Calculated properties

According to DFT (PBEsol), the band of the antisymmetric Si-H stretch of SiH2 bonded to C and Ge (one mode per cell) at the reacting site after the step SiH3CH3(g) → SiH2CH3* + H* (at neighbouring atoms of two dimers in one row (bare Si and bare Ge)) on Si(001)-2×1 surface without adsorbates (2.4 nm² cell) (remark: the product may have lower forms) has an average length of the stretching bonds of 1.499 Å.
According to DFT (PBEsol), the band of the antisymmetric Si-Cl stretch of Cl bonded to Si (mixed with the skeletal bend at Si bonded to three Cl and O; 2 modes per cell) at the reacting site after the step Hf-O-H* + SiCl4 → Hf-O-SiCl3* + HCl (earlier: HfCl4 binds at O-H and loses Cl as HCl, then H2O replaces the grafted group's Cl with OH, releasing HCl (three times)) on α-cristobalite SiO2(101) with 4.9 single silanols per nm² (1.6 nm² cell) (remark: the product may have lower forms) has an average length of the stretching bonds of 2.034 Å.